{"formula": "monoclinic CsNa2TaSe3S", "sg": "Cm, #8", "xc": "B3LYP", "calculated lowest direct band-gap energy E_dir [eV]": 3.346}
{"formula": "tetragonal ordered CuGa0.5Al0.5S2", "sg": "I-4, #82", "case": "+1.5% strain applied along the [110] axis", "xc": "HSE06", "V/N [Å³/atom]": 18.9}
{"formula": "HfSnSe4", "sg": "Imm2", "xc": "rev-vdW-DF2", "formation energy [eV per atom]": -0.80}
{"formula": "tetragonal Ti2NbAl", "sg": "P4/mmm, #123", "xc": "r²SCAN", "c13 [GPa]": 92.39, "c33 [GPa]": 191.1, "c44 [GPa]": 73.86, "polycrystalline Poisson's ratio ν (Hill average)": 0.316, "longitudinal sound velocity v_l (polycrystalline) [km/s]": 6.126, "v_t (polycrystal) [km/s]": 3.177}
{"formula": "PbB2ZrO6", "sg": "R-3", "xc": "r²SCAN", "V/N [Å³/atom]": 12.4}
{"formula": "chalcopyrite ZnSnP2", "sg": "I-42d", "case": "+3% biaxial strain in the (110) plane", "xc": "SG4", "V/N [Å³/atom]": 23.1}
{"formula": "cubic Ta6AgAu", "sg": "Pm-3, #200", "xc": "EAM (force field)", "longitudinal sound velocity v_l (polycrystalline) [km/s]": 3.984, "v_t (polycrystal) [km/s]": 1.825, "θ_D from elastic constants [K]": 230.2}
{"formula": "cubic Sr2UCoO6", "sg": "Fm-3m, #225", "xc": "PBEsol", "remark": "doubtful", "total magnetic moment per atom [μB per atom]": 0.30}
{"formula": "cubic Tm3PbB", "sg": "Pm-3m, #221", "xc": "PBEsol+U+SOC", "density of states N(E) averaged over approximately E_F ± 0.2 eV [states/eV per atom]": 1.038, "largest local magnetic moment (spin contribution) [μ_B]": 1.784, "highest atom-resolved orbital moment m_L in absolute value [μ_B]": 3.046}
{"formula": "tetragonal PbCa2NP", "sg": "P4/mmm, #123", "xc": "PBEsol+D3(BJ)", "formation energy [eV per atom]": -0.65}
{"formula": "hexagonal TaCu3", "sg": "P-6m2, #187", "xc": "HSE06", "calculated bandgap [eV]": 0.00}
{"formula": "Au3BiTe4", "sg": "I4/mmm", "xc": "PET-MAD-S 1.6 (machine-learned potential)", "c44 [GPa]": 18.62, "polycrystalline Poisson's ratio ν (Hill average)": 0.319, "longitudinal sound velocity v_l (polycrystalline) [km/s]": 3.072, "v_t (polycrystal) [km/s]": 1.583, "θ_D from elastic constants [K]": 176.7}
{"formula": "orthorhombic BaNiGa2", "sg": "Cmcm, #63", "case": "+3.38% shear deformation between [001] and [010]", "xc": "LDA", "density of states N(E) averaged over approximately E_F ± 0.2 eV [states/eV per atom]": 0.597}
{"formula": "GaB2N2As", "sg": "Fmm2", "xc": "r2SCAN+rVV10", "electron effective mass [m_e]": 0.35}
{"formula": "rhombohedral MnCr2SiSe6", "sg": "R3, #146", "xc": "HSE06", "calculated bandgap [eV]": 0.74}
{"formula": "rhombohedral Zr4SiN5", "sg": "R-3m, #166", "case": "at a pressure of 2 GPa", "xc": "optPBE-vdW", "calculated bandgap [eV]": 0.00}
{"formula": "RbPbAs", "sg": "P63mc", "xc": "PBEsol", "θ_D from elastic constants [K]": 149.4}
{"formula": "α-KrF2", "case": "at a pressure of 0.5 GPa", "xc": "vdW-DF2", "electron effective mass [m_e]": 1.12}
{"formula": "orthorhombic SeO2", "sg": "P2_12_12_1, #19", "xc": "r2SCAN+D3(BJ)", "remark": "doubtful", "hole conductivity effective mass (directional harmonic mean) [m_e]": 4.980}
{"formula": "Fe6C3N2", "sg": "R-3m", "case": "on the lattice of Al6C3N2", "xc": "r²SCAN", "bulk modulus B [GPa]": 104}
{"formula": "triclinic C8H12S4", "sg": "P-1, #2", "case": "at a pressure of 0.5 GPa", "xc": "r2SCAN+rVV10", "remark": "doubtful", "hole conductivity effective mass (directional harmonic mean) [m_e]": 2.041}
{"formula": "tetragonal CoPt3", "sg": "P4/nmm, #129", "xc": "HISS", "calculated bandgap [eV]": 0.00}
{"formula": "triclinic C24H15F6O8SbS8", "sg": "P-1, #2", "xc": "SevenNet-l3i5+D3(BJ) (machine-learned potential)", "Voigt–Reuss–Hill shear modulus [GPa]": 5.06, "VRH Young's modulus [GPa]": 13.36, "polycrystalline Poisson's ratio ν (Hill average)": 0.320}
{"formula": "tetragonal ScAgCr2O8", "sg": "I-4m2, #119", "case": "at a pressure of 12 GPa", "xc": "HSE06", "a [angstrom]": 6.784, "c [angstrom]": 5.955, "crystal density [g/cc]": 4.662, "average nearest-neighbor distance ⟨d_NN⟩ [angstrom]": 1.713, "minimum first-shell coordination distance d_min of Cr [angstrom]": 1.622, "longest Cr–X distance (X = first-shell neighbor) [angstrom]": 1.624}
{"formula": "hexagonal UNiSb", "sg": "P6_3/mmc, #194", "xc": "LDA", "remark": "doubtful: this method may have relaxed the cell to another structure than the given one", "V/N [Å³/atom]": 17.6}
{"formula": "orthorhombic Cr2AuN", "sg": "Pmmn, #59", "xc": "optB86b-vdW", "remark": "not the ground state; doubtful", "density of states N(E) averaged over approximately E_F ± 0.2 eV [states/eV per atom]": 0.856}
{"formula": "tetragonal Ta8Ru3In", "sg": "P4/mmm, #123", "xc": "BEEF-vdW", "formation energy [eV per atom]": -0.12}
{"formula": "monoclinic CaTiP2O8", "sg": "C2/m, #12", "case": "(100) biaxial strain, ε_∥ = +3.6%, ε_⊥ = 0", "xc": "PBEsol", "remark": "doubtful: two programs disagree under PBEsol", "strain energy per atom [meV/atom]": 19.47}
{"formula": "trigonal PdIr2Si2", "sg": "P-3m1, #164", "xc": "LDA (VWN)", "density of states N(E) averaged over approximately E_F ± 0.2 eV [states/eV per atom]": 0.553}
{"formula": "cubic CdPtSn", "sg": "F-43m, #216", "xc": "rVV10", "remark": "without LO-TO splitting", "highest Γ-point phonon frequency [1/cm]": 127}
{"formula": "triclinic In2GaBNP3", "sg": "P1, #1", "case": "(010) biaxial strain, ε_∥ = +2%, ε_⊥ = 0", "xc": "MGGAC", "calculated lowest direct band-gap energy E_dir [eV]": 0.646}
{"formula": "cubic W7Ni", "sg": "Im-3m, #229", "xc": "TASK", "density of states N(E) averaged over approximately E_F ± 0.2 eV [states/eV per atom]": 0.543}